Crystal, Symmetry, Case, Theory, Remark, Result
Er3CuSnS7, P63, "N-on-S substitution, Wyckoff position 2b at (1/3, 2/3, 0.82)", r²SCAN with HSE06 band edges, further charges may be stable; 4f levels left out, transition level above valence band (0/-1) 0.82 eV; transition level below conduction band (0/-1) 1.66 eV
YNiSb, F-43m, Sb vacancy, r²SCAN with HSE06 band edges, -, transition level above valence band (+1/0) 0.20 eV; transition level below conduction band (+1/0) 0.24 eV